## gallium nitride (GaN), fluorine-on-nitrogen substitution adjacent to a tin-on-gallium substitution, in its lowest form at each charge
HSE06 results
remark: not checked against measurements
defect relaxation volume in charge state +1 at E$_F$ = E$_{VBM}$: 11.2 Å³
ΔV$_{rel}$ (q = +1, E$_F$ = E$_C$): 17.3 Å³
biaxial strain coefficient of the formation energy ((001) plane, tensile strain positive) in charge state +1, Fermi energy at the valence-band maximum: -243 meV/%
strain derivative of the defect formation energy for uniaxial stress along [100] (tensile strain positive), charge state +1, E$_F$ at the VBM, minimum over defect orientations: -93 meV/%
formation energy change per unit tensile strain under [100] uniaxial stress, highest value over orientations, q = +1, E$_F$ at the valence band maximum: -62 meV/%

## gallium arsenide (GaAs), magnesium-on-gallium substitution adjacent to a tellurium-on-arsenic substitution, in its lowest form at each charge
r²SCAN results
V$_{rel}$ (q = 0): 19.1 Å³
biaxial strain coefficient of the formation energy, (001) plane, tensile strain positive, charge state q = 0: -99 meV/%
strain derivative of the defect formation energy for uniaxial stress along [110] (tensile strain positive), charge state 0, minimum over defect orientations: -56 meV/%
highest slope of formation energy vs. tensile strain among defect orientations, uniaxial stress along [110], charge 0: -41 meV/%

## c-indium oxide, zinc-on-indium substitution adjacent to a zirconium-on-indium substitution, in its lowest form at each charge
HSEsol results
remark: the pair may not be bound; not checked against measurements
defect relaxation volume in charge state +2 at E$_F$ = E$_{VBM}$: -1.5 Å³
ΔV$_{rel}$ (q = +2, E$_F$ = E$_C$): 9.7 Å³

## beta-gallium oxide, magnesium-on-gallium substitution adjacent to a sulfur-on-oxygen substitution, in its lowest form at each charge
r²SCAN results
remark: not checked against measurements
defect relaxation volume in charge state +1 at E$_F$ = E$_{VBM}$: 12.2 Å³
ΔV$_{rel}$ (q = +1, E$_F$ = E$_C$): 19.4 Å³
biaxial strain coefficient of the formation energy ((001) plane, tensile strain positive) in charge state +1, Fermi energy at the valence-band maximum: -134 meV/%
dE_f/dε (uniaxial stress ∥ [100], tensile ε > 0, q = +1, E$_F$ = E$_{VBM}$): 14 meV/%

## zinc blende Si$_{0.5}$Ge$_{0.5}$ (F-43m, cubic), tin-on-germanium substitution adjacent to a silicon monovacancy, an ordered alloy, in its lowest form at each charge
r²SCAN results
remark: not checked against measurements
defect relaxation volume in charge state -1 at E$_F$ = E$_{VBM}$: -11.4 Å³
ΔV$_{rel}$ (q = -1, E$_F$ = E$_C$): -8.6 Å³
lowest (most negative or least positive) strain derivative of the formation energy among defect orientations, (001) biaxial tension, charge state -1, Fermi level at the valence band maximum: 46 meV/%
maximum dE_f/dε over defect orientations for biaxial tensile strain in the (001) plane, q = -1, E$_F$ at the VBM: 95 meV/%
strain derivative of the defect formation energy for uniaxial stress along [110] (tensile strain positive), charge state -1, E$_F$ at the VBM, minimum over defect orientations: -58 meV/%
formation energy change per unit tensile strain under [110] uniaxial stress, highest value over orientations, q = -1, E$_F$ at the valence band maximum: 104 meV/%

## zinc telluride (ZnTe), phosphorus-on-tellurium substitution adjacent to a zinc monovacancy, in its lowest form at each charge
DD-r²SCAN results
remark: the pair may not be bound; not checked against measurements
defect relaxation volume in charge state -3 at E$_F$ = E$_{VBM}$: -29.8 Å³
ΔV$_{rel}$ (q = -3, E$_F$ = E$_C$): -80.4 Å³
biaxial strain coefficient of the formation energy ((001) plane, tensile strain positive) in charge state -3, Fermi energy at the valence-band maximum: 86 meV/%
strain derivative of the defect formation energy for uniaxial stress along [110] (tensile strain positive), charge state -3, E$_F$ at the VBM, minimum over defect orientations: 39 meV/%
formation energy change per unit tensile strain under [110] uniaxial stress, highest value over orientations, q = -3, E$_F$ at the valence band maximum: 46 meV/%

## rhombohedral LaAlO3 (R-3c), Sn on Al's site, in its lowest form at each charge
HSE06 results
remark: rough, as the host's stress is far from linear; not checked against measurements
defect relaxation volume in charge state -1 at E$_F$ = E$_{VBM}$: 24.0 Å³
ΔV$_{rel}$ (q = -1, E$_F$ = E$_C$): 25.4 Å³
biaxial strain coefficient of the formation energy ((001) plane, tensile strain positive) in charge state -1, Fermi energy at the valence-band maximum: -538 meV/%
strain derivative of the defect formation energy for uniaxial stress along [100] (tensile strain positive), charge state -1, E$_F$ at the VBM, minimum over defect orientations: -341 meV/%
formation energy change per unit tensile strain under [100] uniaxial stress, highest value over orientations, q = -1, E$_F$ at the valence band maximum: -8 meV/%

## hexagonal La2O3 (P-3m1), Al on La's site next to Zr on La's site, in its lowest form at each charge
DD-r²SCAN results
remark: not checked against measurements
defect relaxation volume in charge state -1 at E$_F$ = E$_{VBM}$: -7.6 Å³
ΔV$_{rel}$ (q = -1, E$_F$ = E$_C$): -8.1 Å³
biaxial strain coefficient of the formation energy ((001) plane, tensile strain positive) in charge state -1, Fermi energy at the valence-band maximum: 213 meV/%
strain derivative of the defect formation energy for uniaxial stress along [100] (tensile strain positive), charge state -1, E$_F$ at the VBM, minimum over defect orientations: -29 meV/%
formation energy change per unit tensile strain under [100] uniaxial stress, highest value over orientations, q = -1, E$_F$ at the valence band maximum: 76 meV/%

## MgO (Fm-3m), Ga on Mg's site next to interstitial H, in its lowest form at each charge
r²SCAN results
remark: the pair may not be bound; not checked against measurements
defect relaxation volume in charge state +2 at E$_F$ = E$_{VBM}$: 6.0 Å³
ΔV$_{rel}$ (q = +2, E$_F$ = E$_C$): 25.6 Å³
biaxial strain coefficient of the formation energy ((001) plane, tensile strain positive) in charge state +2, Fermi energy at the valence-band maximum: -86 meV/%
strain derivative of the defect formation energy for uniaxial stress along [110] (tensile strain positive), charge state +2, E$_F$ at the VBM, minimum over defect orientations: -61 meV/%
formation energy change per unit tensile strain under [110] uniaxial stress, highest value over orientations, q = +2, E$_F$ at the valence band maximum: -21 meV/%

## alpha-quartz SiO2 (P3221), C on Si's site next to interstitial Na, in its lowest form at each charge
DD-r²SCAN results
remark: the pair may not be bound; not checked against measurements
defect relaxation volume in charge state +2 at E$_F$ = E$_{VBM}$: -3.8 Å³
ΔV$_{rel}$ (q = +2, E$_F$ = E$_C$): 37.5 Å³

## orthorhombic hafnium oxide (HfO$_2$) (Pca2$_1$, orthorhombic), yttrium-on-hafnium substitution adjacent to an interstitial hydrogen atom, in its lowest form at each charge
r²SCAN results
remark: not checked against measurements
V$_{rel}$ (q = 0): 8.0 Å³
biaxial strain coefficient of the formation energy, (001) plane, tensile strain positive, charge state q = 0: -144 meV/%
strain derivative of the defect formation energy under uniaxial tension along [100], charge state 0: -40 meV/%

## sphalerite (zinc sulfide), silver-on-zinc substitution adjacent to a sulfur monovacancy, in its lowest form at each charge
DD-r²SCAN results
remark: not checked against measurements
defect relaxation volume in charge state -1 at E$_F$ = E$_{VBM}$: -23.5 Å³
ΔV$_{rel}$ (q = -1, E$_F$ = E$_C$): -33.4 Å³
biaxial strain coefficient of the formation energy ((001) plane, tensile strain positive) in charge state -1, Fermi energy at the valence-band maximum: 94 meV/%
strain derivative of the defect formation energy for uniaxial stress along [110] (tensile strain positive), charge state -1, E$_F$ at the VBM, minimum over defect orientations: 41 meV/%
formation energy change per unit tensile strain under [110] uniaxial stress, highest value over orientations, q = -1, E$_F$ at the valence band maximum: 55 meV/%

## cubic cuprous oxide (Cu$_2$O) (Pn-3m, cubic), zinc-on-copper substitution adjacent to an oxygen monovacancy, in its lowest form at each charge
HSE06 results
remark: not checked against measurements
V$_{rel}$ (q = 0): -13.9 Å³

## 4H-silicon carbide, sulfur-on-carbon substitution adjacent to a carbon monovacancy, in its lowest form at each charge
DD-r²SCAN results
remark: not checked against measurements
defect relaxation volume in charge state +1 at E$_F$ = E$_{VBM}$: 7.5 Å³
ΔV$_{rel}$ (q = +1, E$_F$ = E$_C$): 8.0 Å³
biaxial strain coefficient of the formation energy ((001) plane, tensile strain positive) in charge state +1, Fermi energy at the valence-band maximum: -73 meV/%
strain derivative of the defect formation energy for uniaxial stress along [100] (tensile strain positive), charge state +1, E$_F$ at the VBM, minimum over defect orientations: -147 meV/%
formation energy change per unit tensile strain under [100] uniaxial stress, highest value over orientations, q = +1, E$_F$ at the valence band maximum: 30 meV/%

## hexagonal vanadium disilicide (VSi$_2$) (P6$_2$22, hexagonal), F$_\text{i}$ diffusion, at the highest saddle for diffusion along [001], F next to 2 Si and 1 V
r²SCAN results
remark: rough, from a coarse k-mesh
V$_{rel}$: 14.2 Å³

## rock-salt ZrN (Fm-3m), P on Zr's site
PBEsol results
remark: not checked against measurements
V$_{rel}$: -1.2 Å³
biaxial strain coefficient of the formation energy, (001) plane, tensile strain positive: 33 meV/%
dE_f/dε (uniaxial stress ∥ [100], tensile ε > 0): 14 meV/%